DFT results

Crystal, Symmetry, Method, Remark, Result
monoclinic Ti2VO4, "C2/m, No. 12", r2SCAN+U, -, magnetisation μ0M 0.00 T; energy advantage of parallel spin alignment over the best alternative arrangement -129 meV per magnetic atom
rhombohedral GdCuO3, "R-3c, No. 167", r2SCAN+U, -, magnetisation μ0M 0.00 T; energy advantage of parallel spin alignment over the best alternative arrangement -114 meV per magnetic atom
tetragonal Ba2Fe2OS2F2, "I4/mmm, No. 139", DFT-r2SCAN, -, magnetisation μ0M 0.00 T; energy advantage of parallel spin alignment over the best alternative arrangement -55 meV per magnetic atom
triclinic Mn7(PO4)6, "P-1, No. 2", r2SCAN+U, the magnetic order is undecided, magnetisation μ0M 0.00 T